First-principles data

Crystal & Symmetry & Functional & Electronic DOS in a window of about ±0.4 eV centered on the Fermi energy [states/eV per atom] & max. Γ phonon freq. (computed cell) [cm^-1] \\
\hline
orthorhombic InAgSe$_2$ & Pmn2$_1$ & r²SCAN & 0.066 & 239.2 \\